Simulation summary

CaHfIrAl [F4̄3m] by PET-OMat-S (machine-learned potential) -> compression modulus 118 GPa
Cd₄HgS₂Se₃ [R3m] by PET-OMAD-S (machine-learned potential) -> compression modulus 54 GPa
BaSb2Te4 [R-3m] by DFT (LDA) -> compression modulus 47 GPa
Al₂Ga₂TeSSe₄ [Pm] by HSE06+D3(BJ) -> compression modulus 47 GPa
Nb₄Ir [I4/m] by HISS -> compression modulus 233 GPa
PbSi₃Ge₄ [Pm] by GFN1-xTB (tight binding) -> compression modulus 67 GPa
Fe2InB2 [Cmmm] by DFT (PBEsol) (remark: not the ground state) -> compression modulus 189 GPa
Al₃BN₂P₂ [P4̄m2] by DFT (PBEsol) -> compression modulus 151 GPa
CdHg2ZnTe4 [Amm2] by DFT (LDA) -> compression modulus 47 GPa
TiSnTaS₆ [P3m1] by rVV10 -> compression modulus 42 GPa
Ba₂AlNbO₆ [P4/mmm] by DFT (PBEsol) -> compression modulus 169 GPa
SrLaNi₂Sb₂ [P3̄m1] by DFT (PBEsol) -> compression modulus 74 GPa
NbPtNi₄ [F4̄3m] by PET-OMat-S (machine-learned potential) -> compression modulus 225 GPa
Y₂ScRh₃Ni₆ [C2/m] by PET-OMat-S (machine-learned potential) -> compression modulus 137 GPa
Ag₂Pd₃Zn [P4/mmm] by DFT (PBEsol) -> compression modulus 158 GPa
Hg₄STeSe₂ [Cm] by SG4 -> compression modulus 45 GPa